{"formula": "corundum (Al₂O₃)", "case": "F at the O position next to a vacancy on the Al sublattice, charge -1, spin 1/2, about C1 symmetry, nucleus: Al with 6 O at 1.85 to 1.97 Å, 4.01 Å from the atom with the most spin", "xc": "DD-PBE0 on HSE06 geometries", "remark": "the isotropic part lacks core polarization", "isotropic ²⁷Al hyperfine coupling a [MHz]": 5.37, "axial ²⁷Al hyperfine coupling b (A∥ = a + 2b) [MHz]": 1.63}
{"formula": "wurtzite AlN", "sg": "P6₃mc, no. 186", "case": "native Al interstitial, charge 0, spin 1/2, about Cs symmetry, nucleus: Al with 4 N at 1.87 to 1.91 Å, 2.83 Å from the atom with the most spin", "xc": "r2SCAN on HSE06 geometries", "remark": "the isotropic part lacks core polarization", "isotropic ²⁷Al hyperfine coupling a [MHz]": 19.7, "axial ²⁷Al hyperfine coupling b (A∥ = a + 2b) [MHz]": 1.17}